Relaxed structures from a DFT study of a C vacancy near the interface of SiO2 on the polar faces of 4H-SiC (model 3)

They can include metastable forms and reference structures, such as a clean host or a free molecule. Learned potentials proposed many of the starting structures, and made any amorphous part.

A periodic cell (C90H8O62Si119, charge +3, net moment 1 μB), relaxed in r2SCAN:
279
Lattice="11.0972 0 0 -0.4268 11.089 0 -0.2774 0.1456 26.3739" pbc="T T T"
C 4.124 4.496 0.588
C 3.277 7.486 0.577
C 0.039 0.05 0.745
C 8.032 0.788 0.654
C 5.029 1.528 0.68
C 1.964 2.172 0.745
C 10.132 3.009 0.711
C 7.135 3.764 0.658
C 1.158 5.215 0.725
C 6.311 6.709 0.744
C 5.508 9.649 0.663
C 9.297 5.965 0.775
C 0.334 8.169 0.777
C 8.506 8.977 0.811
C 2.42 10.416 0.832
Si 9.761 1.264 1.25
Si 3.724 2.76 1.213
Si 2.87 5.738 1.238
Si 6.741 2.032 1.281
Si 0.719 3.501 1.319
Si 8.842 4.241 1.295
Si 5.849 4.98 1.278
Si -0.109 6.448 1.34
Si 8.024 7.199 1.321
Si 5.013 7.944 1.274
Si 2.029 8.65 1.341
Si 7.169 10.189 1.344
Si 4.201 10.888 1.259
Si 10.228 9.443 1.375
Si 1.612 0.531 1.619
C 9.727 1.275 3.188
C 6.726 2.022 3.182
C 3.72 2.759 3.152
C 0.747 3.493 3.216
C 8.853 4.235 3.2
C 5.857 4.98 3.179
C 2.883 5.728 3.163
C -0.099 6.453 3.234
C 8.014 7.213 3.216
C 5.01 7.941 3.183
C 7.166 10.162 3.227
C 4.171 10.89 3.186
C 2.045 8.658 3.262
C 10.173 9.418 3.295
C 1.612 0.531 3.436
Si 6.306 0.303 3.828
Si 8.433 2.512 3.818
Si 5.439 3.257 3.8
Si 2.459 4.001 3.808
Si 10.558 4.73 3.84
Si 7.572 5.471 3.818
Si 4.584 6.214 3.811
Si 1.607 6.926 3.843
Si 6.722 8.431 3.827
Si 3.757 9.172 3.833
Si 8.868 10.66 3.847
Si 3.358 1.052 3.862
Si 0.298 1.798 3.885
Si 9.717 7.677 3.854
Si 0.77 9.868 3.863
C 6.304 0.297 5.728
C 8.435 2.513 5.724
C 5.441 3.255 5.706
C 2.458 4.005 5.72
C 10.568 4.737 5.741
C 7.578 5.476 5.72
C 4.583 6.219 5.715
C 1.595 6.956 5.742
C 6.717 8.432 5.729
C 3.729 9.19 5.735
C 8.88 10.657 5.746
C 3.332 1.041 5.757
C 0.31 1.783 5.771
C 9.727 7.692 5.752
Si 6.723 2.027 6.346
Si 5.865 4.984 6.343
Si 1.644 0.696 6.442
Si 9.699 1.297 6.39
Si 3.749 2.796 6.369
Si 0.759 3.535 6.388
Si 8.858 4.244 6.353
Si 2.898 5.718 6.374
Si -0.101 6.452 6.394
Si 7.988 7.193 6.367
Si 5.018 7.926 6.369
Si 2.108 8.603 6.416
Si 10.024 9.382 6.437
Si 7.14 10.146 6.371
Si 4.184 10.9 6.388
C 6.719 2.022 8.225
C 3.732 2.776 8.244
C 8.869 4.251 8.232
C 5.861 4.988 8.227
C 8.012 7.205 8.244
C 1.6 0.543 8.283
C 9.712 1.284 8.255
C 0.758 3.516 8.269
C 2.878 5.728 8.258
C -0.093 6.475 8.274
C 5.006 7.938 8.251
C 2.016 8.694 8.271
C 10.161 9.427 8.283
C 7.157 10.143 8.251
C 4.164 10.896 8.258
Si 7.153 3.755 8.838
Si 10.977 0.07 8.938
Si 8.002 0.788 8.869
Si 5.007 1.542 8.878
Si 2.044 2.305 8.927
Si 10.14 3.01 8.882
Si 4.155 4.494 8.894
Si 1.179 5.242 8.922
Si 9.295 5.977 8.888
Si 6.305 6.711 8.873
Si 3.312 7.434 8.921
Si 8.426 8.912 8.924
Si 5.444 9.659 8.891
Si 2.469 10.408 8.921
Si 0.325 8.186 8.952
C 7.997 0.773 10.735
C 7.155 3.759 10.697
C 6.313 6.72 10.745
C 10.979 0.068 10.835
C 4.989 1.54 10.754
C 2.039 2.29 10.822
C 10.143 2.996 10.754
C 4.14 4.495 10.78
C 1.171 5.246 10.812
C 9.314 5.987 10.767
C 3.289 7.442 10.822
C 8.456 8.91 10.828
C 5.438 9.653 10.767
C 2.45 10.411 10.802
C 0.332 8.215 10.859
Si 6.715 2.029 11.295
Si 8.869 4.253 11.321
Si 5.868 4.992 11.318
Si 9.657 1.299 11.441
Si 0.73 3.523 11.425
Si 8.017 7.163 11.448
Si 5.016 7.925 11.4
Si 7.147 10.144 11.399
Si 4.167 10.898 11.402
Si 1.6 0.565 11.451
Si 3.758 2.786 11.481
Si 2.865 5.708 11.488
Si -0.092 6.483 11.48
Si 2.044 8.705 11.502
Si 10.145 9.443 11.529
C 6.714 2.002 13.1
C 8.903 4.257 13.136
C 5.856 4.992 13.128
C 1.602 0.597 13.322
C 0.705 3.525 13.294
C 5.022 7.883 13.266
C 7.137 10.111 13.264
C 4.187 10.889 13.275
C 9.61 1.302 13.356
C 3.79 2.788 13.448
C 2.862 5.683 13.434
C -0.063 6.495 13.392
C 8.028 7.115 13.368
C 2.078 8.732 13.423
C 10.153 9.468 13.479
Si 6.316 0.339 13.791
Si 3.354 1.032 13.934
Si 0.233 1.807 13.862
Si 8.271 2.668 13.884
Si 5.642 3.31 13.91
Si 10.504 4.769 13.911
Si 7.528 5.273 13.905
Si 4.626 6.145 13.887
Si 6.73 8.357 13.865
Si 9.711 7.694 14.038
Si 3.849 9.171 13.98
Si 8.769 10.667 14.02
Si 2.381 3.925 14.061
Si 1.652 7.011 14.055
Si 0.804 10.005 14.086
C 7.155 3.742 15.124
O 6.449 0.563 15.396
O 3.421 0.848 15.547
O 0.084 1.881 15.466
O 10.172 4.818 15.522
O 4.854 5.932 15.485
H 9.696 7.666 15.517
O 6.689 8.248 15.481
O 4.224 9.158 15.597
O 8.448 10.676 15.641
O 2.044 3.642 15.678
O 1.805 7.228 15.674
O 1.013 10.255 15.718
H 7.159 3.736 16.21
Si 1.008 2.658 16.546
Si 5.535 8.747 16.517
Si 7.104 11.108 16.479
Si 2.402 0.172 16.618
Si 10.49 4.894 17.117
Si 4.697 6.036 17.094
Si 1.864 6.764 17.236
O 1.704 1.454 17.345
O 6.29 9.953 17.289
O 0.559 5.91 17.442
O 7.912 1.212 17.467
O 0.002 3.449 17.524
O 3.157 5.845 17.478
O 5.178 7.534 17.514
O 5.515 4.863 17.809
O 2.732 10.528 17.818
O 9.303 5.498 18.033
O 1.839 7.848 18.427
Si 7.611 1.672 18.971
O 7.048 3.183 19.012
Si 5.732 4.099 19.222
O 10.511 7.647 19.418
Si 2.59 10.529 19.439
Si 9.621 6.275 19.456
O 4.474 3.168 19.631
O 6.546 0.676 19.694
Si 0.908 8.221 19.719
O 9.011 1.613 19.782
O 1.162 9.83 19.836
O 3.842 9.611 19.923
O 8.179 6.682 20.033
O 3.078 0.935 20.069
O 10.426 5.169 20.348
O 5.987 5.212 20.363
O 5.875 7.866 20.516
Si 3.862 2.174 20.767
Si 6.771 6.554 20.801
Si 4.781 8.933 21.049
O 1.354 7.618 21.169
Si 6.293 0.593 21.307
Si 9.064 1.695 21.387
O 5.047 1.545 21.681
O 2.937 3.041 21.765
O 9.41 3.192 21.843
Si 10.361 4.492 21.812
O 5.588 10.154 21.77
O 10.152 0.671 22.002
O 7.627 1.212 21.996
O 2.804 5.696 22.099
O 3.813 8.134 22.064
Si 2.469 7.272 22.284
O 0.697 4.134 22.442
O 7.107 6.402 22.389
Si 2.297 4.248 22.611
O 9.659 5.572 22.773
O 8.748 9.638 23.257
Si 8.272 6.005 23.42
Si 9.512 11.057 23.423
O 2.013 7.589 23.859
O -0.116 11.001 24.113
O 2.699 4.189 24.209
O 8.686 7.275 24.324
Si 8.079 8.736 24.416
O 9.06 0.821 24.48
O 7.788 4.925 24.504
O 6.473 8.62 24.547
O 5.285 4.127 24.598
O 7.163 2.435 24.652
O 3.962 9.12 24.687
O 5.965 11.111 24.658
O 4.098 6.41 24.765
Si 3.175 7.731 25.016
Si 3.92 4.822 25.076
Si 7.606 0.994 25.159
Si 6.77 3.885 25.164
Si 5.393 9.68 25.167
Si 0.817 0.383 25.547
O 1.382 1.953 25.724
O 8.575 9.428 25.8
O 1.76 10.566 25.799
H 4.76 1.657 25.954
H 9.886 3.18 25.986
H 0.825 5.349 25.999
H 6.055 6.856 26.022
H 9.046 6.129 26.058
H 0.054 8.326 26.052

A periodic cell (C90H8O62Si119, charge +4), relaxed in r2SCAN:
279
Lattice="11.0972 0 0 -0.4268 11.089 0 -0.2774 0.1456 26.3739" pbc="T T T"
C 4.126 4.499 0.584
C 3.278 7.491 0.574
C 0.037 0.048 0.742
C 8.031 0.787 0.651
C 5.03 1.53 0.674
C 1.969 2.16 0.73
C 10.134 3.006 0.707
C 7.137 3.764 0.654
C 1.161 5.212 0.72
C 6.312 6.709 0.739
C 5.509 9.65 0.66
C 9.299 5.964 0.77
C 0.335 8.169 0.772
C 8.507 8.976 0.802
C 2.424 10.423 0.819
Si 9.754 1.264 1.25
Si 3.729 2.767 1.211
Si 2.872 5.742 1.238
Si 6.741 2.034 1.278
Si 0.713 3.506 1.321
Si 8.84 4.243 1.293
Si 5.85 4.982 1.275
Si -0.111 6.448 1.338
Si 8.022 7.199 1.317
Si 5.013 7.946 1.272
Si 2.026 8.648 1.342
Si 7.168 10.19 1.341
Si 4.205 10.891 1.259
Si 10.224 9.44 1.375
Si 1.599 0.528 1.624
C 3.719 2.759 3.147
C 9.728 1.275 3.186
C 6.726 2.021 3.18
C 0.749 3.491 3.213
C 8.855 4.234 3.197
C 5.857 4.98 3.176
C 2.884 5.729 3.161
C -0.098 6.453 3.231
C 8.015 7.213 3.213
C 5.011 7.941 3.181
C 7.167 10.161 3.224
C 4.171 10.891 3.184
C 2.045 8.661 3.258
C 10.173 9.418 3.293
C 1.611 0.53 3.436
Si 6.306 0.302 3.826
Si 8.432 2.512 3.817
Si 5.44 3.257 3.797
Si 2.461 4.003 3.808
Si 10.557 4.732 3.839
Si 7.572 5.471 3.816
Si 4.585 6.215 3.809
Si 1.608 6.926 3.842
Si 6.722 8.431 3.825
Si 3.759 9.172 3.831
Si 8.867 10.659 3.847
Si 3.359 1.052 3.86
Si 0.296 1.798 3.886
Si 9.716 7.677 3.852
Si 0.768 9.867 3.871
C 6.304 0.297 5.726
C 8.435 2.513 5.722
C 5.441 3.255 5.704
C 2.458 4.005 5.719
C 10.569 4.737 5.739
C 7.578 5.476 5.718
C 4.584 6.219 5.713
C 1.596 6.956 5.74
C 6.717 8.431 5.728
C 3.73 9.19 5.732
C 8.88 10.657 5.745
C 3.332 1.041 5.755
C 0.31 1.783 5.77
C 9.727 7.691 5.75
Si 6.723 2.026 6.343
Si 5.866 4.984 6.34
Si 1.644 0.697 6.441
Si 9.698 1.297 6.388
Si 3.749 2.796 6.367
Si 0.76 3.535 6.386
Si 8.858 4.244 6.351
Si 2.899 5.717 6.372
Si -0.1 6.453 6.392
Si 7.988 7.193 6.365
Si 5.018 7.926 6.367
Si 2.11 8.602 6.414
Si 10.023 9.381 6.435
Si 7.14 10.145 6.369
Si 4.184 10.899 6.386
C 6.719 2.021 8.223
C 3.733 2.776 8.243
C 8.87 4.251 8.231
C 5.861 4.988 8.226
C 8.013 7.205 8.243
C 5.006 7.937 8.249
C 1.6 0.543 8.282
C 9.712 1.284 8.254
C 0.759 3.516 8.268
C 2.879 5.728 8.256
C -0.093 6.475 8.272
C 2.016 8.694 8.27
C 10.161 9.427 8.282
C 7.157 10.143 8.25
C 4.164 10.895 8.257
Si 7.154 3.755 8.835
Si 10.978 0.069 8.937
Si 8.002 0.787 8.867
Si 5.007 1.54 8.875
Si 2.045 2.304 8.926
Si 10.141 3.009 8.88
Si 4.156 4.493 8.892
Si 1.18 5.242 8.921
Si 9.296 5.978 8.886
Si 6.306 6.711 8.871
Si 3.313 7.433 8.919
Si 8.427 8.912 8.923
Si 5.444 9.658 8.889
Si 2.469 10.408 8.919
Si 0.326 8.185 8.951
C 7.997 0.772 10.734
C 7.155 3.759 10.694
C 6.314 6.721 10.744
C 10.979 0.068 10.834
C 4.988 1.54 10.753
C 2.039 2.291 10.822
C 10.142 2.995 10.754
C 4.139 4.496 10.779
C 1.171 5.247 10.812
C 9.315 5.988 10.767
C 3.289 7.442 10.821
C 8.456 8.91 10.828
C 5.438 9.653 10.766
C 2.449 10.412 10.801
C 0.332 8.215 10.858
Si 6.713 2.031 11.295
Si 8.866 4.255 11.321
Si 5.866 4.994 11.318
Si 9.655 1.3 11.443
Si 0.729 3.525 11.427
Si 8.015 7.164 11.45
Si 5.014 7.925 11.401
Si 7.144 10.144 11.4
Si 4.165 10.899 11.402
Si 1.599 0.567 11.452
Si 3.757 2.788 11.482
Si 2.864 5.71 11.489
Si -0.093 6.484 11.483
Si 2.043 8.707 11.503
Si 10.144 9.444 11.531
C 6.716 2 13.1
C 8.905 4.253 13.135
C 5.858 4.99 13.128
C 1.603 0.597 13.323
C 0.705 3.524 13.294
C 5.023 7.88 13.266
C 7.139 10.107 13.265
C 4.189 10.888 13.275
C 9.61 1.299 13.357
C 3.793 2.786 13.448
C 2.863 5.68 13.434
C -0.06 6.494 13.395
C 8.032 7.111 13.37
C 2.08 8.732 13.421
C 10.155 9.467 13.479
Si 6.315 0.339 13.798
Si 3.353 1.032 13.941
Si 0.232 1.809 13.87
Si 8.266 2.672 13.892
Si 5.641 3.312 13.916
Si 10.502 4.77 13.92
Si 7.525 5.274 13.914
Si 4.625 6.145 13.895
Si 6.727 8.357 13.873
Si 9.711 7.695 14.047
Si 3.848 9.172 13.986
Si 8.766 10.666 14.028
Si 2.38 3.927 14.068
Si 1.654 7.015 14.062
Si 0.804 10.007 14.093
C 7.152 3.746 15.129
O 6.455 0.565 15.399
O 3.423 0.845 15.55
O 0.081 1.886 15.472
O 10.157 4.809 15.524
O 4.857 5.926 15.488
H 9.695 7.667 15.525
O 6.687 8.242 15.485
O 4.228 9.16 15.597
O 8.448 10.672 15.644
O 2.045 3.64 15.679
O 1.819 7.241 15.673
O 1.015 10.257 15.72
H 7.155 3.74 16.215
Si 5.535 8.744 16.526
Si 7.106 11.107 16.488
Si 2.405 0.172 16.627
Si 1.008 2.659 16.554
Si 10.484 4.896 17.121
Si 4.693 6.03 17.101
Si 1.863 6.767 17.238
O 1.706 1.454 17.347
O 6.29 9.951 17.291
O 0.549 5.924 17.413
O 7.917 1.213 17.47
O 0.006 3.456 17.529
O 3.15 5.838 17.471
O 5.17 7.53 17.515
O 5.512 4.859 17.812
O 2.734 10.525 17.822
O 9.3 5.498 18.037
O 1.841 7.844 18.431
Si 7.613 1.674 18.976
O 7.045 3.182 19.009
Si 5.73 4.096 19.227
O 10.51 7.645 19.416
Si 2.59 10.527 19.446
Si 9.618 6.276 19.462
O 4.472 3.166 19.634
O 6.552 0.672 19.697
Si 0.905 8.221 19.722
O 9.013 1.621 19.784
O 1.16 9.828 19.837
O 3.842 9.609 19.927
O 8.178 6.684 20.039
O 3.078 0.933 20.073
O 10.425 5.168 20.349
O 5.987 5.21 20.366
O 5.871 7.863 20.518
Si 3.864 2.171 20.772
Si 6.768 6.554 20.804
Si 4.78 8.932 21.054
O 1.351 7.615 21.17
Si 6.296 0.59 21.31
Si 9.065 1.699 21.389
O 5.051 1.543 21.683
O 2.939 3.036 21.773
Si 10.361 4.493 21.814
O 5.588 10.152 21.776
O 9.406 3.195 21.852
O 10.158 0.677 22.002
O 7.632 1.206 22.001
O 2.806 5.694 22.103
O 3.811 8.134 22.071
Si 2.467 7.27 22.281
O 0.696 4.132 22.446
O 7.105 6.404 22.393
Si 2.296 4.246 22.609
O 9.663 5.576 22.774
O 8.745 9.637 23.252
Si 8.274 6.006 23.417
Si 9.51 11.055 23.415
O 2.011 7.586 23.86
O -0.117 10.991 24.11
O 2.696 4.19 24.213
O 8.685 7.274 24.329
Si 8.077 8.734 24.409
O 9.068 0.815 24.486
O 7.793 4.928 24.506
O 6.47 8.621 24.547
O 5.286 4.123 24.598
O 7.172 2.437 24.65
O 3.956 9.127 24.69
O 5.964 11.115 24.657
O 4.104 6.413 24.767
Si 3.177 7.73 25.007
Si 3.921 4.823 25.067
Si 7.61 0.994 25.151
Si 6.773 3.886 25.156
Si 5.391 9.683 25.159
Si 0.803 0.379 25.541
O 1.391 1.949 25.728
O 8.574 9.427 25.797
O 1.772 10.595 25.801
H 4.761 1.659 25.948
H 9.888 3.179 25.982
H 0.829 5.346 25.994
H 6.055 6.857 26.017
H 0.052 8.326 26.046
H 9.045 6.131 26.053

A periodic cell (C90H8O62Si119, charge -4), relaxed in r2SCAN:
279
Lattice="11.0972 0 0 -0.4268 11.089 0 -0.2774 0.1456 26.3739" pbc="T T T"
C 4.116 4.49 0.596
C 3.263 7.478 0.568
C 0.021 0.048 0.733
C 8.02 0.786 0.668
C 5.019 1.52 0.694
C 1.944 2.171 0.746
C 10.12 3.01 0.725
C 7.129 3.76 0.675
C 1.146 5.214 0.733
C 6.303 6.703 0.743
C 5.499 9.637 0.661
C 9.29 5.963 0.781
C 0.322 8.17 0.771
C 8.501 8.986 0.8
C 2.405 10.402 0.828
Si 3.699 2.739 1.248
Si 9.768 1.261 1.292
Si 6.723 2.02 1.325
Si 0.72 3.49 1.348
Si 8.849 4.242 1.336
Si 5.843 4.981 1.315
Si 2.853 5.736 1.272
Si 8.023 7.205 1.343
Si 5.001 7.935 1.306
Si 4.168 10.879 1.294
Si -0.109 6.459 1.374
Si 2.011 8.657 1.392
Si 10.222 9.44 1.422
Si 7.166 10.176 1.38
Si 1.609 0.52 1.645
C 9.723 1.275 3.19
C 6.718 2.018 3.198
C 3.712 2.756 3.159
C 0.739 3.5 3.225
C 8.849 4.236 3.214
C 5.853 4.975 3.19
C 2.882 5.722 3.165
C -0.102 6.462 3.236
C 8.006 7.214 3.214
C 5.002 7.936 3.186
C 2.035 8.652 3.232
C 10.149 9.421 3.245
C 7.148 10.163 3.231
C 4.153 10.883 3.187
C 1.597 0.533 3.413
Si 8.439 2.503 3.847
Si 5.422 3.249 3.828
Si 2.451 3.998 3.834
Si 7.574 5.481 3.843
Si 4.573 6.216 3.832
Si 6.28 0.288 3.859
Si 3.312 1.035 3.906
Si 0.315 1.784 3.93
Si 10.567 4.747 3.871
Si 1.61 6.957 3.882
Si 9.724 7.715 3.89
Si 6.717 8.431 3.851
Si 3.711 9.159 3.873
Si 8.88 10.641 3.89
Si 0.735 9.852 4.14
C 6.283 0.293 5.745
C 8.428 2.521 5.739
C 5.433 3.259 5.722
C 2.464 3.999 5.731
C 7.576 5.487 5.733
C 4.588 6.216 5.723
C 1.624 6.94 5.75
C 9.729 7.717 5.749
C 6.72 8.429 5.737
C 3.73 9.166 5.744
C 8.86 10.658 5.747
C 3.31 1.039 5.766
C 0.312 1.814 5.785
C 10.571 4.757 5.758
Si 6.716 2.018 6.34
Si 8.867 4.253 6.347
Si 5.867 4.988 6.34
Si 8.046 7.236 6.348
Si 10.508 9.53 6.331
Si 7.184 10.154 6.348
Si 1.505 0.314 6.392
Si 9.726 1.267 6.361
Si 3.715 2.744 6.356
Si 0.753 3.505 6.371
Si 2.875 5.739 6.36
Si -0.087 6.513 6.361
Si 4.99 7.953 6.355
Si 1.819 8.837 6.366
Si 4.129 10.881 6.361
C 6.721 2.022 8.234
C 8.874 4.254 8.24
C 5.868 4.989 8.236
C 8.023 7.211 8.247
C 1.608 0.569 8.349
C 9.721 1.283 8.258
C 3.734 2.774 8.252
C 0.764 3.523 8.275
C 2.889 5.726 8.266
C -0.083 6.489 8.274
C 5.017 7.934 8.257
C 2.054 8.67 8.343
C 10.159 9.435 8.33
C 7.158 10.145 8.251
C 4.157 10.89 8.263
Si 8.018 0.781 8.847
Si 7.16 3.756 8.827
Si -0.094 0.052 8.918
Si 4.998 1.531 8.857
Si 2.036 2.273 8.902
Si 10.153 3.003 8.861
Si 4.154 4.491 8.873
Si 1.182 5.251 8.893
Si 9.311 5.993 8.865
Si 6.317 6.722 8.851
Si 3.302 7.453 8.903
Si 0.342 8.223 8.919
Si 8.476 8.935 8.881
Si 5.445 9.661 8.864
Si 2.443 10.397 8.901
C 8.004 0.773 10.736
C 7.166 3.758 10.704
C 6.322 6.714 10.747
C 4.997 1.536 10.76
C 2.05 2.301 10.838
C 10.151 2.999 10.759
C 4.155 4.491 10.785
C 1.18 5.248 10.815
C 9.321 5.987 10.769
C 3.312 7.427 10.846
C 8.453 8.908 10.83
C 5.445 9.652 10.77
C 2.46 10.41 10.829
C -0.113 0.074 10.86
C 0.339 8.211 10.881
Si 6.725 2.024 11.28
Si 8.883 4.253 11.313
Si 5.881 4.988 11.311
Si 1.609 0.565 11.427
Si 9.673 1.294 11.418
Si 0.746 3.521 11.404
Si 8.026 7.173 11.421
Si 5.029 7.919 11.382
Si 7.159 10.138 11.373
Si 4.17 10.891 11.382
Si 3.759 2.784 11.457
Si 2.88 5.705 11.461
Si -0.083 6.487 11.452
Si 2.054 8.696 11.476
Si 10.15 9.441 11.494
C 6.721 2.006 13.1
C 8.909 4.262 13.147
C 5.865 4.992 13.14
C 1.613 0.592 13.335
C 0.713 3.523 13.303
C 5.037 7.893 13.273
C 7.145 10.124 13.266
C 4.195 10.888 13.284
C 9.62 1.305 13.356
C 2.867 5.68 13.446
C -0.06 6.492 13.392
C 8.033 7.127 13.352
C 2.087 8.722 13.446
C 3.794 2.786 13.451
C 10.159 9.464 13.492
Si 6.327 0.343 13.764
Si 0.244 1.797 13.835
Si 4.637 6.148 13.848
Si 6.753 8.363 13.826
Si 3.366 1.032 13.909
Si 8.287 2.66 13.877
Si 5.653 3.304 13.914
Si 10.519 4.765 13.877
Si 7.546 5.28 13.92
Si 2.396 3.919 14.032
Si 1.649 6.995 14.027
Si 9.713 7.688 14.008
Si 3.859 9.166 13.959
Si 8.787 10.67 13.987
Si 0.808 9.995 14.059
C 7.17 3.714 15.128
O 6.43 0.54 15.398
O 3.43 0.856 15.549
O 0.104 1.859 15.462
O 10.261 4.831 15.533
O 4.831 5.966 15.481
H 9.693 7.639 15.498
O 6.718 8.271 15.468
O 4.224 9.14 15.615
O 8.465 10.688 15.643
O 2.062 3.642 15.694
O 1.758 7.17 15.691
O 1.017 10.24 15.729
H 7.178 3.717 16.212
Si 7.109 11.1 16.438
Si 1.027 2.644 16.515
Si 5.56 8.75 16.483
Si 2.403 0.171 16.58
Si 10.54 4.871 17.107
Si 4.719 6.061 17.065
Si 1.869 6.746 17.234
O 6.309 9.95 17.293
O 1.712 1.444 17.352
O 7.901 1.194 17.473
O 0.019 3.415 17.533
O 3.195 5.89 17.536
O 5.238 7.538 17.518
O 0.61 5.852 17.573
O 5.517 4.864 17.794
O 2.734 10.535 17.81
O 9.339 5.476 18.032
O 1.827 7.863 18.416
Si 7.598 1.659 18.96
O 7.042 3.177 19.027
Si 5.727 4.103 19.193
Si 9.642 6.256 19.443
O 10.511 7.647 19.439
Si 2.589 10.527 19.413
O 4.473 3.167 19.621
O 6.517 0.684 19.694
Si 0.919 8.217 19.717
O 8.99 1.593 19.79
O 1.163 9.832 19.838
O 3.838 9.611 19.919
O 8.187 6.66 20.009
O 3.072 0.931 20.063
O 5.973 5.221 20.335
O 10.437 5.168 20.364
O 5.906 7.877 20.511
Si 3.845 2.18 20.756
Si 6.781 6.546 20.789
Si 4.785 8.926 21.039
O 1.369 7.626 21.166
Si 6.272 0.604 21.308
Si 9.051 1.681 21.399
O 5.019 1.548 21.678
O 2.908 3.051 21.73
O 5.578 10.16 21.749
O 9.415 3.185 21.821
Si 10.359 4.491 21.831
O 10.116 0.646 22.006
O 7.592 1.248 21.98
O 3.827 8.1 22.026
O 2.777 5.688 22.073
Si 2.471 7.268 22.308
O 7.108 6.36 22.361
O 0.693 4.126 22.452
Si 2.299 4.246 22.636
O 9.643 5.568 22.77
O 8.725 9.633 23.235
Si 8.249 5.984 23.442
Si 9.488 11.05 23.465
O 2.008 7.602 23.846
O -0.14 11.025 24.116
O 2.727 4.168 24.195
O 8.646 7.282 24.285
O 8.995 0.844 24.434
Si 8.026 8.745 24.409
O 7.782 4.87 24.472
O 6.42 8.611 24.467
O 5.291 4.159 24.589
O 5.954 11.089 24.646
O 7.106 2.416 24.655
O 4.05 6.397 24.713
O 3.951 9.102 24.656
Si 3.923 4.823 25.127
Si 3.16 7.729 25.07
Si 7.571 0.985 25.21
Si 6.753 3.865 25.216
Si 5.37 9.666 25.199
Si 0.811 0.395 25.585
O 1.345 1.972 25.68
O 8.492 9.457 25.758
O 1.738 10.553 25.767
H 4.748 1.651 25.97
H 9.88 3.183 26.001
H 0.817 5.355 26.008
H 6.04 6.841 26.022
H 0.046 8.331 26.048
H 9.056 6.113 26.069
